According to PBE, L12 Pt3In in Pm-3m has a theoretical band gap of 0.0 eV. In experiments on it, the band gap is 0 eV (Cu3Au type, a metal, no gap).
According to HSE06, BeGaAlTe4 in I-4, no. 82 has a theoretical band gap of 1.7 eV.